Calculated properties

Q: What does r2SCAN+D3(BJ) give for Ca₂Cl₂S (P-3m1)?
A: The electron effective mass m* is 0.66 m_e.

Q: What does DFT-r2SCAN give for the (0001) facet of Au₃Sn₃Zn (R-3) (slab thickness = 11.5 Å)?
A: The density of states within about 0.2 eV of the Fermi energy is 0.406 states/eV per atom.

Task: estimate the r2SCAN+rVV10 result for Cl₂O₂Pb₂Zn (C2/m).
Answer: volume per atom 19.8 Å³ per atom

Q: What does DFT-r2SCAN give for Ca₂O₆RhRu (C2/m)?
A: The density of states within about 0.2 eV of the Fermi energy is 0.618 states/eV per atom and the largest atomic spin magnetic moment is 0.000 μB.